Calculations on Ga₅AgSr₂ (space group Cmcm) with DFT (r2SCAN) yield an electrons per atom (filled shells, Ag 4d) of 9.8, a band centre from the Fermi level (filled shells, Ag 4d) of -5.25 eV, an electrons per atom (filled shells, Ga 4s) of 1.2, a band centre from the Fermi level (filled shells, Ga 4s) of -6.26 eV, an electrons per atom (filled shells, Ga 4p) of 2.3 and a band centre from the Fermi level (filled shells, Ga 4p) of -2.97 eV.
With DFT (r2SCAN), we obtain for Ba2Pd(OH)6 (space group P21/c) an electrons per atom (filled shells, Ba 5p) of 5.9, a band centre from the valence band top (filled shells, Ba 5p) of -11.23 eV, an electrons per atom (filled shells, Pd 4d) of 8.6, a band centre from the valence band top (filled shells, Pd 4d) of -1.37 eV, an electrons per atom (filled shells, O 2p) of 5.1 and a band centre from the valence band top (filled shells, O 2p) of -3.29 eV.
With DFT (r2SCAN), we obtain for Sn₃Ba₄O₁₀ (space group Cmce) an electrons per atom (filled shells, O 2p) of 5.2 and a band centre from the valence band top (filled shells, O 2p) of -1.46 eV.
Calculations on AuPtBa₂As₂ (space group P6̄m2) with r2SCAN+rVV10 yield an electrons per atom (filled shells, As 4s) of 1.8, a band centre from the Fermi level (filled shells, As 4s) of -10.68 eV, an electrons per atom (filled shells, As 4p) of 4.3 and a band centre from the Fermi level (filled shells, As 4p) of -2.62 eV.
With DFT (r2SCAN), we obtain for D023-Al₃V an electrons per atom (filled shells, V 3d) of 4.2, a band centre from the Fermi level (filled shells, V 3d) of -1.83 eV, an electrons per atom (filled shells, Al 3p) of 2.2 and a band centre from the Fermi level (filled shells, Al 3p) of -4.40 eV.
With r2SCAN+rVV10, we obtain for La5Bi4Sb (space group I4/m) an electrons per atom (filled shells, La 5d) of 1.9, an electrons per atom (filled shells, La 4f) of 0.2, a band centre from the Fermi level (filled shells, La 4f) of -1.15 eV, an electrons per atom (filled shells, Bi 6s) of 1.6, a band centre from the Fermi level (filled shells, Bi 6s) of -10.18 eV and an electrons per atom (filled shells, Bi 6p) of 3.7.
With DFT (r2SCAN), we obtain for SrBa₂BN₃ (space group P4/mmm) an electrons per atom (filled shells, Ba 5p) of 5.9, a band centre from the valence band top (filled shells, Ba 5p) of -12.67 eV, an electrons per atom (filled shells, B 2p) of 1.5, a band centre from the valence band top (filled shells, B 2p) of -3.90 eV, an electrons per atom (filled shells, N 2p) of 4.5 and a band centre from the valence band top (filled shells, N 2p) of -2.28 eV.
With DFT (r2SCAN), we obtain for CuNiZr₄ (space group Cmmm) an electrons per atom (filled shells, Zr 4d) of 3.2, a band centre from the Fermi level (filled shells, Zr 4d) of -1.68 eV, an electrons per atom (filled shells, Ni 3d) of 8.8, a band centre from the Fermi level (filled shells, Ni 3d) of -2.23 eV, an electrons per atom (filled shells, Cu 3d) of 9.7 and a band centre from the Fermi level (filled shells, Cu 3d) of -3.53 eV.
With DFT (r2SCAN), we obtain for Ga₄Au₅ (space group I4/m) an electrons per atom (filled shells, Au 5d) of 9.6, a band centre from the Fermi level (filled shells, Au 5d) of -5.04 eV, an electrons per atom (filled shells, Ga 4s) of 1.5, a band centre from the Fermi level (filled shells, Ga 4s) of -6.06 eV, an electrons per atom (filled shells, Ga 4p) of 2.0 and a band centre from the Fermi level (filled shells, Ga 4p) of -3.62 eV.
With DFT (r2SCAN), we obtain for GaInRh₄Sc₂ (space group P4/mmm) an electrons per atom (filled shells, In 5p) of 2.2, a band centre from the Fermi level (filled shells, In 5p) of -3.58 eV, an electrons per atom (filled shells, Ga 4s) of 1.2, a band centre from the Fermi level (filled shells, Ga 4s) of -7.33 eV, an electrons per atom (filled shells, Ga 4p) of 2.2 and a band centre from the Fermi level (filled shells, Ga 4p) of -3.68 eV.
Calculations on MgPa₂Sb₂N₂ (space group C2/m) with DFT (r2SCAN) yield an electrons per atom (filled shells, Sb 5p) of 3.7, a band centre from the valence band top (filled shells, Sb 5p) of -2.26 eV, an electrons per atom (filled shells, N 2p) of 3.8 and a band centre from the valence band top (filled shells, N 2p) of -4.24 eV.
With DFT (r2SCAN), we obtain for Ga₃W₂V₄C₃ (space group C2/c) an electrons per atom (filled shells, V 3d) of 3.9, a band centre from the Fermi level (filled shells, V 3d) of -2.78 eV, an electrons per atom (filled shells, W 5d) of 4.9, a band centre from the Fermi level (filled shells, W 5d) of -3.97 eV, an electrons per atom (filled shells, Ga 4s) of 1.1 and a band centre from the Fermi level (filled shells, Ga 4s) of -7.00 eV.